{"compound": "Ag₂CoSn", "space_group": "Pmm2", "method": "PBE", "density of states N(E) averaged over approximately EF ± 0.2 eV [states/eV per atom]": 0.748, "electron spin polarization in an energy window around EF [%]": -56.12, "maximum spin magnetic moment on a single atom [μ_B]": 1.506}
{"compound": "L12 NiAu₃", "space_group": "Pm3̄m", "method": "PBEsol", "remark": "doubtful", "density of states N(E) averaged over approximately EF ± 0.2 eV [states/eV per atom]": 0.648, "⟨vF⟩ [10⁵ m/s]": 4.915}
{"compound": "HfTaNb₂N₄", "space_group": "P2/m", "system": "pressurized to 5 GPa", "method": "revPBE", "density of states N(E) averaged over approximately EF ± 0.2 eV [states/eV per atom]": 0.369}
{"compound": "NbWMo", "space_group": "P3m1", "system": "pressurized to 4 GPa", "method": "rSCAN", "density of states N(E) averaged over approximately EF ± 0.2 eV [states/eV per atom]": 0.465, "⟨vF⟩ [10⁵ m/s]": 8.167}
{"compound": "rock-salt ZrN", "space_group": "Fm-3m", "system": "+4.5% biaxial strain in the (110) plane", "method": "r2SCAN", "density of states N(E) averaged over approximately EF ± 0.2 eV [states/eV per atom]": 0.330, "⟨vF⟩ [10⁵ m/s]": 10.01, "energy difference ΔE with respect to the unstrained lattice [meV per atom]": 70.36, "average in-plane normal stress (+ tensile, − compressive) [GPa]": 19.68}
{"compound": "Ta₂CN", "space_group": "P3m1", "system": "-2% (0001) biaxial strain", "method": "PBE", "density of states N(E) averaged over approximately EF ± 0.2 eV [states/eV per atom]": 0.567, "⟨vF⟩ [10⁵ m/s]": 3.597, "energy difference ΔE with respect to the unstrained lattice [meV per atom]": 9.389, "average in-plane normal stress (+ tensile, − compressive) [GPa]": -5.693}
{"compound": "Ba2RuNbO6", "space_group": "P4/mmm", "method": "LDA", "density of states N(E) averaged over approximately EF ± 0.2 eV [states/eV per atom]": 0.413, "electron spin polarization in an energy window around EF [%]": -2.22, "maximum spin magnetic moment on a single atom [μ_B]": 0.324}
{"compound": "nickeline (nickel monoarsenide)", "method": "PBEsol", "density of states N(E) averaged over approximately EF ± 0.2 eV [states/eV per atom]": 0.603}
{"compound": "B2 ErZn", "space_group": "Pm-3m", "system": "-1% uniaxial strain along [110]", "method": "PBE", "density of states N(E) averaged over approximately EF ± 0.2 eV [states/eV per atom]": 7.950, "⟨vF⟩ [10⁵ m/s]": 0.467, "electron spin polarization in an energy window around EF [%]": -92.29, "maximum spin magnetic moment on a single atom [μ_B]": 2.405}
{"compound": "WGeSi", "space_group": "I4mm", "system": "+2.25% biaxial strain in the (100) plane, other dimensions held", "method": "PBE+SOC", "density of states N(E) averaged over approximately EF ± 0.2 eV [states/eV per atom]": 0.212, "⟨vF⟩ [10⁵ m/s]": 4.401}
{"compound": "MgCuClBr₃", "system": "free-standing 2D crystal", "method": "BLYP", "density of states N(E) averaged over approximately EF ± 0.2 eV [states/eV per atom]": 0.393, "electron spin polarization in an energy window around EF [%]": -35.20, "maximum spin magnetic moment on a single atom [μ_B]": 0.393}
{"compound": "BaCu₃O₄", "space_group": "Cmmm", "system": "sheared by +3.6% between the [100] and [001] axes", "method": "PBE+D3", "density of states N(E) averaged over approximately EF ± 0.2 eV [states/eV per atom]": 0.372}
{"compound": "MoAl", "space_group": "Cmmm", "system": "[100] axis strained uniaxially by +1.5%", "method": "r2SCAN", "density of states N(E) averaged over approximately EF ± 0.2 eV [states/eV per atom]": 0.550, "uniaxial stress (tension positive) [GPa]": 2.853}
{"compound": "SrGa₂In₂", "space_group": "Imm2", "method": "PBE+D3(BJ)", "density of states N(E) averaged over approximately EF ± 0.2 eV [states/eV per atom]": 0.308}
{"compound": "nickel monosilicide", "space_group": "Pmmn", "system": "[010] axis strained uniaxially by +1.2%", "method": "LDA", "density of states N(E) averaged over approximately EF ± 0.2 eV [states/eV per atom]": 0.265, "⟨vF⟩ [10⁵ m/s]": 5.870, "energy difference ΔE with respect to the unstrained lattice [meV per atom]": 0.496, "uniaxial stress (tension positive) [GPa]": 0.749}
{"compound": "Al2Ru", "space_group": "Fm-3m", "system": "on the lattice of Al2Cu", "method": "PBEsol+SOC", "density of states N(E) averaged over approximately EF ± 0.2 eV [states/eV per atom]": 0.380, "⟨vF⟩ [10⁵ m/s]": 8.091}